First-principles data

At the r2SCAN+rVV10 level, a surface O atom (bonded to H, and to Si of the adsorbate; accepting an H bond from N, donating an H bond to O; 0.9 Å above the adsorbate-free surface's top heavy atom) beside reacted SiMe3Cl (split into C3H10OSi (with OH from the slab, with no bond to the surface) and Cl (on Ga)) on GaN(101̄0) surface with every topmost Ga capped by one OH and every topmost N by one H (areal coverage of 1.01 per square nanometer) (remark: other products may be lower) shows an O-H bond distance of 0.99 Å, an O–Si(ads) bond length of 1.67 Å, a H···A hydrogen-bond length (accepted from N) of 1.95 Å and a donated H-bond length (H···O) of 1.72 Å.
At the r2SCAN+rVV10 level, an O atom (in C4H13N2OSn; bonded to H and Sn, and to Ga of the surface) of the adsorbed product of the step O-Sn(NMe2)3* + H2O → O-Sn(NMe2)2(OH)* + HNMe2 (earlier: Sn(NMe2)4 binds at O-H and loses NMe2 as HNMe2) on hydroxylated (010) surface of β-Ga₂O₃ with OH densities of 5.8 nm⁻² (terminal) and 5.8 nm⁻² (bridging) (areal coverage of 0.73 per square nanometer) (remark: the product may have lower forms) shows an O-H bond distance of 0.97 Å, an O-Sn bond distance of 2.17 Å, an adsorbate–substrate bond distance d(O–Ga) of 2.01 Å and a z − z(top heavy atom of the adsorbate-free surface) of -0.3 Å.
At the r2SCAN+rVV10 level, a surface O atom (bonded to H and Hf, and to Si of the adsorbate; 0.2 Å above the adsorbate-free surface's top heavy atom) beside intact adsorbed SiF2 on hydroxylated monoclinic HfO₂(1̄11) surface (2.3 terminal OH/nm², 2.3 bridging OH/nm²) (areal coverage of 0.76 per square nanometer) shows an O-H bond distance of 0.96 Å, an O-Hf bond distance of 2.25 Å and an O–Si(ads) bond length of 1.76 Å.
At the r2SCAN+rVV10 level, a surface O atom (bonded to H and Si, and to Y of the adsorbate; donating an H bond to O; 0.1 Å above the adsorbate-free surface's top heavy atom) beside intact adsorbed Y(EtCp)3 on α-cristobalite SiO₂(101) slab with single (Q3) silanols at a coverage of 4.9 nm⁻² (areal coverage of 0.61 per square nanometer) shows an O-H bond distance of 0.97 Å, an O-Si bond distance of 1.65 Å, an O–Y(ads) bond length of 2.49 Å and a donated H-bond length (H···O) of 2.24 Å.
According to r2SCAN+rVV10, a surface O atom (bonded to 2 H and In; donating 2 H bonds to O; 0.9 Å above the adsorbate-free surface's top heavy atom) beside reacted HCOOH (split into CHO2 (on In) and H (on O)) on hydroxylated (111) surface of bixbyite-type In₂O₃ with a bridging OH coverage of 3.4 nm⁻² (areal coverage of 0.56 per square nanometer) (remark: other products may be lower) has an O-H bond distance of 0.98 Å, an O-In bond distance of 2.32 Å and a minimum hydrogen–acceptor distance in hydrogen bonds donated to oxygen of 1.75 Å.
According to r2SCAN+rVV10, an O atom (bonded to H and O; donating an H bond to N) of intact adsorbed H2O2 on bare (0001) β-Si₃N₄ (areal coverage of 0.67 per square nanometer) (remark: the surface is metastable, as it has a lower form; at best metastable, as a reacted form is lower) has an O-H bond distance of 1.03 Å, an O–O bond length of 1.45 Å, a donated H-bond length (H···N) of 1.58 Å and a z − z(top heavy atom of the adsorbate-free surface) of 1.7 Å.